Computed values

| Crystal | Symmetry | Case | Functional | Remark | Result | expt. |
|---|---|---|---|---|---|---|
| (001) Ir2Si surface | Pnma | 11.5 Å thick film | N12 | - | density of states within about 0.2 eV of the Fermi energy 0.656 states/eV per atom | - |
| TaIrCo6 | P4/mmm | - | DFT-PBEsol | - | density of states within about 0.4 eV of the Fermi energy 1.380 states/eV per atom; spin polarisation near the Fermi level 3.07 %; largest single-site spin moment (m_max) 0.920 μ_B | - |
| Ti3Nb3Ge4 | C2 | - | N12 | - | density of states within about 0.4 eV of the Fermi energy 0.491 states/eV per atom | - |
| FeNi6Ge | P4/mmm | Pt substituting for Fe, 1 in 4 | DFT-r2SCAN | - | energy of substitution 0.66 eV | - |
| Ba2CdBi2 | Cmc21 | (100) surface, 7.5 Å film | DFT-r2SCAN | - | calculated direct band gap 0.516 eV | - |
| MnP-type NiSi | Pnma | - | vdW-DF2 | - | calculated band gap E_g 0.00 eV | band gap 0 eV (metallic, no gap) |
| (100) praseodymium cuprate surface | I4/mmm | 9.8 Å thick film | DFT-PBEsol | - | mean NN distance 2.117 Å; slab thickness between the outermost nuclei 7.968 Å; separation of the closest pair of atoms 1.858 Å | - |
| (010) MnFe2Ni3 surface | Amm2 | 3.4 Å thick film | DFT-r2SCAN | doubtful: it includes the strain energy of another functional's geometry | surface energy γ 2.05 J/m2 | - |
| (100) Y2Sc2CSb2 surface | I4/mmm | 11.1 Å thick film | PET-MAD-S 1.6 (machine-learned potential) | - | surface energy γ 1.15 J/m2 | - |
| Hf3NbC4 | Cmmm | - | DFT-r2SCAN | - | a 6.505 Å; lattice parameter b 9.182 Å; unit-cell parameter c 3.249 Å | - |
| ScRhPtIn | I-4m2 | (100) surface, 6.4 Å film | HSE12s | doubtful: it includes the strain energy of another functional's geometry | surface energy γ 1.60 J/m2 | - |
| Ni2SbTe3 | P-3m1 | Ga on the Ni site (next to 6 Te), 1 in every 12 substituted | DFT (LDA) | doubtful: it includes the strain energy of another functional's geometry | energy of substitution 0.52 eV | - |
| SrPt2In2 | P-1 | Pb on the In site (4-fold site), 1 in every 12 substituted | HISS | - | density of states within about 0.4 eV of the Fermi energy 0.375 states/eV per atom | - |
| La2Au3Ga5 | P-4m2 | neutral Ga vacancy (site 2 of 4), 30-atom cell, from the pure elements | DFT-PBEsol | - | defect formation energy 0.97 eV | - |
| TaWMo5 | I4mm | neutral Mo on the Ta site, 35 atoms per supercell | DFT-r2SCAN | - | average outward movement of the atoms coordinating the defect site -0.021 Å; greatest distance moved by any host atom 0.022 Å | - |
| SbSeCl | - | I on the Cl site in a sheet, 1 in every 12 substituted | r2SCAN+D3(BJ) | doubtful | ionization energy 5.92 eV | - |
| (10-10) Fe3Al2Ge surface | P63/mmc | 4.2 Å thick film | HSEsol | - | magnetization M 1.33 μB/atom | - |
| WRu3Si2 | P4/mmm | Ge on the Si site, with 25% germanium | DFT-HSE06 | - | density of states within about 0.4 eV of the Fermi energy 0.309 states/eV per atom | - |
| Cs2PbF6 | P-3m1 | - | DFT-HSE06 | - | cell volume per atom 20.8 Å³/atom | - |
| (11-20) WRuB4 surface | P-6m2 | 4.4 Å thick film | DFT-PBEsol | - | density of states within about 0.2 eV of the Fermi energy 0.467 states/eV per atom | - |
| Ti3W3Al2 | R32 | (10-10) surface, 6.1 Å film | DFT-r2SCAN | - | workfunction 4.01 eV | - |
| ordered CuBS1.5Se0.5 | C2 | Hg on the Cu site, 1 in every 8 substituted | MACE-MPA-0+D3(BJ) (machine-learned potential) | - | energy of substitution 1.33 eV | - |
| (001) K2MgH3F surface | Immm | 13.3 Å thick film | HISS | - | calculated direct band gap 4.364 eV | - |
| ZnIn5Te8 | C2 | neutral Te monovacancy (site 4 of 4), 28 atoms per supercell | DFT-r2SCAN | - | density of states within about 0.4 eV of the Fermi energy 0.070 states/eV per atom | - |
| Pd3Au4 | Immm | neutral Pd on the Au site (next to 4 Au and 8 Pd), 35 atoms per supercell | DFT-r2SCAN | - | density of states within about 0.4 eV of the Fermi energy 0.731 states/eV per atom | - |
| CaRh2Ge2 | I4/mmm | Hf on the Ca site, 1 in every 5 substituted | DFT-PBEsol | - | density of states within about 0.4 eV of the Fermi energy 0.416 states/eV per atom | - |
| HfRh3Ge2 | P63/mmc | Ta substituting for Hf, 1 in 6 | r2SCAN+SOC | - | density of states within about 0.4 eV of the Fermi energy 0.323 states/eV per atom | - |
| GePTe3 | P21/m | - | revTPSS | doubtful: it includes the strain energy of another functional's geometry | formation energy per atom 0.05 eV per atom | - |
| Ti2TaMoPt4Al8 | Fmm2 | - | DFT-PBEsol | - | cell volume per atom 15.4 Å³/atom | - |
| BaMg8Al4 | I4/mmm | neutral Mg monovacancy (10-fold site), 52 atoms per supercell | r2SCAN+D3(BJ)+SOC | - | density of states within about 0.4 eV of the Fermi energy 0.380 states/eV per atom | - |
| La9AlSn2 | P4/mmm | - | DFT-r2SCAN | - | a 5.028 Å; unit-cell parameter c 15.09 Å | - |
| NiAu4Cu3 | Pmmm | neutral Cu on the Ni site, supercell size: 32 atoms, reference: pure elements | DFT-HSE06 | doubtful: it includes the strain energy of another functional's geometry | defect formation energy -0.55 eV | - |